In4Al2P5Sb (space group Cm, no. 8); optB88-vdW (remark: doubtful: it includes the strain energy of another functional's geometry); formation energy: -0.28 eV/atom
EuCa4Zn5Ge5 (space group P3m1, no. 156); PBE+U; formation energy: -0.50 eV/atom
MoFeNi2 (space group P4/mmm, no. 123); SevenNet-0 (machine-learned potential); formation energy: 0.00 eV/atom
TaAlAs (space group C2, no. 5); PET-OMat-S (machine-learned potential); formation energy: -0.24 eV/atom
RuCo2NiSi8 (space group Pmmm); MACE-MPA-0 (machine-learned potential); formation energy: -0.42 eV/atom
HgSiN2 (space group P-6m2); PBE+D3(BJ); formation energy: 1.17 eV/atom
Li2CuIn (space group Fm-3m, no. 225); PBEsol+D3(BJ); formation energy: -0.16 eV/atom
Ho2FeSi3 (space group P63/mmc, no. 194); DFT-PBE; formation energy: -0.68 eV/atom